Calculated properties

wurtzite-type AlN containing Hf at 6.25% of cation sites and charge-balancing cation vacancies at 2.08% of cation sites ((0001) film at -2% biaxial strain, one quasi-random Al44Hf3N48 cell) was studied in DFT (r2SCAN) (remark: not checked against measurements), where its static dielectric constant perpendicular to c at fixed strain equals 8.05 and its clamped static relative permittivity along the c axis equals 9.64.
Within transition-state theory on ωB97M-V//r2SCAN+rVV10, the reaction MoO2Cl* + H2 → MoHO2* + HCl on amorphous Ta₂O₅ with 4.7 OH per nm², carrying the product of O-H* + MoO₂Cl₂ → O-MoO₂Cl* + HCl (1.27 nm² cell, gas at 10 Pa) (remark: not checked against measurements; one patch of a glass that a learned potential made; the precursor's own reaction is doubtful; the reference surface relaxed to a lower form; the slab has a lower form) is found to have a log₁₀ of the net reaction rate per surface site (s⁻¹) at 150 °C, side reactions ignored of -15.7, a log₁₀ of the net reaction rate per surface site (s⁻¹) at 250 °C, side reactions ignored of -12.3, a log₁₀ of the net reaction rate per surface site (s⁻¹) at 350 °C, side reactions ignored of -10.0 and a log₁₀ of the net reaction rate per surface site (s⁻¹) at 450 °C, side reactions ignored of -8.3.
Within LAK + Boltzmann transport with a constant mean free path, skutterudite Ru₄Sb₁₂Sr (r2SCAN structure) (remark: not checked against measurements) is found to have a transverse Lorentz-force magnetoresistance Δρ/ρ (mean over three axes, B × MFP = 100 T nm) of 3.4 %, a transverse Lorentz-force magnetoresistance Δρ/ρ (mean over three axes, B × MFP = 1000 T nm) of 73 %, an orbital LMR at B × MFP = 100 T nm (mean of three axes) of 1.4 % and an orbital LMR at B × MFP = 1000 T nm (mean of three axes) of 18 %.
Within PBE0-D3(BJ)/SMD//B3LYP-D4, the aqueous cleavage of the Si-N bond of Si(NH2)2(OH)-NH2 (a cluster model of silicon nitride) by HF with H3O⁺ (3 further explicit waters, etchant at 1 mol/L, its parts already together, associative path) (remark: this method missed its lab check; another path, with a much lower barrier, may be taken instead; ωB97M-V's Si-N barriers are far below those from measured etch rates) is found to have a Gibbs free energy barrier at 25 °C (largest rise from the reactants or any preceding minimum) of 50.4 kJ mol⁻¹ and a log10 of the reaction rate per bond in 1/s from the Eyring equation at 25 °C with the preassociated etchant complex at 1 M of 4.0.
MoO2Cl2 adsorbed on a full inhibitor layer of pyridine (bound by pyridine → pyridine*; 2.1 per nm²), less one molecule per cell, on a-SiO₂ with a surface OH coverage of 4.1 per nm² (1.45 nm² cell) was studied in HSE06-D3(BJ)//r2SCAN+rVV10 (remark: not checked against measurements; one patch of a glass that a learned potential made; the slab has a lower form), where its molecular adsorption energy, E(surface + molecule) − E(surface) − E(molecule) equals -1.16 eV.
the Sn_Ir defect 3.8 Å below the Ir(100) surface was studied in RPBE on rescaled rev-vdW-DF2 geometries (remark: the same calculation in rev-vdW-DF2 missed its lab check on pure metals; the real surface reconstructs, unlike this one), where its substitutional energy of Sn at the Ir site (reference states: crystalline α-Sn and Ir) equals 0.75 eV.
Within LAK on r2SCAN geometries, an In atom (neighbours O at 2.08, 2.09, 2.12, 2.14 and 2.24 Å; nearest metal Zn at 3.12 Å; 4.13 Å from the defect) at an O vacancy (charge +1; the missing O was bonded to 1 In and 2 Ga; nearest metals Ga at 1.8 Å, In at 1.9 Å, Ga at 2.8 Å, Ga at 3.2 Å and Ga at 3.6 Å) in amorphous In-Ga-Zn oxide (In:Ga:Zn = 2:3:1) (remark: a learned potential made the glass; this form is never the stable one in HSE06) is found to have a s-orbital spin population in the atom's PAW sphere of -0.001 electrons, a p-projected spin density integrated over the atomic PAW sphere of -0.002 electrons and an on-site d spin population (PAW sphere) of 0.000 electrons.
Within rev-vdW-DF2, Ti(CH3CH(CH3)OH)(CH3CH(CH3)O)3(NH) adsorbed on N/Ti-terminated TiN(100) is found to have a largest C-O bond length inside the adsorbate of 1.46 Å and an intra-adsorbate Ti–N bond length of 1.82 Å.